Within r2SCAN meta-GGA, Ba2CaZn3Ge4 [#115] is found to have a perceptual lightness L* of 74, a CIE a* of 5, a b* of -4 and a colour coordinate C* (CIELAB) of 6.

AgTi(SO4)2 [#12] was studied in r2SCAN+U, where its conduction-band effective mass equals 18.00 m0.